1. FeSc2O5H in P3m1: r2SCAN+rVV10 magnetization M 0.0 μB per atom
2. Cs2CrTe2 in Ibam: PBE magnetization M 0.8 μB per atom
3. GeBPO6 in P1: HSE06 magnetization M 0.0 μB per atom
4. Fe2Ca3O5Cl2 in Imm2: r2SCAN+U magnetization M 0.0 μB per atom
5. CaPtCd2 in Cmcm: r²SCAN magnetization M 0.0 μB per atom
6. Mn2Se3 in R-3c: r²SCAN magnetization M 1.6 μB per atom
7. InAgZr2 in I4/mmm: optB86b-vdW magnetization M 0.0 μB per atom
8. HgAgSI in Pmc2_1: r²SCAN magnetization M 0.0 μB per atom
9. cubic In2ZnS4 in Fd-3m: HSE06+D3 magnetization M 0.0 μB per atom
10. Rb2C2O5 in P-1: r²SCAN magnetization M 0.0 μB per atom
11. Be3Ni6W2 in I4/mmm: r²SCAN magnetization M 0.0 μB per atom
12. HfAsO4Cl in P4/n: r²SCAN magnetization M 0.0 μB per atom
13. BaP2N4 in Imm2: r²SCAN magnetization M 0.0 μB per atom
14. GaLiNaSb in F-43m: HSE06 magnetization M 0.0 μB per atom
15. Al2HfCs2As4 in P4_2/mcm: r2SCAN+rVV10 magnetization M 0.0 μB per atom
16. Ba2Li3As4 in Ibam: r2SCAN+rVV10 magnetization M 0.0 μB per atom
17. CdRbP7 in P-3: r²SCAN magnetization M 0.0 μB per atom
18. TiRhNaO4 in Cmc2_1: r²SCAN magnetization M 0.0 μB per atom
19. Ni2Li3O2F3 in I4/mmm: r2SCAN+U magnetization M 0.0 μB per atom
20. FeBiO3 in P6_3/mmc: r2SCAN+U magnetization M 0.0 μB per atom; vs experimental value: FeBiO3 (perovskite): saturation moment per atom 0.01 μB (in a saturating field, 5 K, weak ferromagnetism of canted antiferromagnet, epitaxial film, SQUID magnetometry)
21. Sn3IrRh2Gd3 in P-62m: r²SCAN magnetization M 2.4 μB per atom
22. Ta2FeB2 in P4/mbm: r²SCAN magnetization M 0.0 μB per atom
23. SrCaO6 in Pm-3: PBE magnetization M 0.2 μB per atom
24. La2Ca3N3 in I4/mmm: HSE06 magnetization M 0.0 μB per atom
25. Al5Ni2Ca in Immm: r²SCAN magnetization M 0.0 μB per atom
26. Rh5PtB2 in Pmn21: r²SCAN magnetization M 0.3 μB per atom
27. LiBPO4F in P2_1: r²SCAN magnetization M 0.0 μB per atom
28. ScRbF4 in P2_1/m: r2SCAN+rVV10 magnetization M 0.0 μB per atom
29. Co2Y4La in C2/c: PBE magnetization M 0.0 μB per atom
30. ZnEu2Sb2 in Pmmn: r²SCAN magnetization M 2.8 μB per atom
31. Au2CuTlS2 in Cmce: HSE06 magnetization M 0.0 μB per atom
32. In2Zn4Ni9Ca3 in Amm2: r²SCAN magnetization M 0.0 μB per atom